At the PBEsol level, Ta diffusing along the (10-11)[1-210] STGB of hcp Ru (remark: the same calculation in r2SCAN missed its lab check) shows a segregation energy from its most stable site in bulk Ru (negative if bound) of -0.40 eV.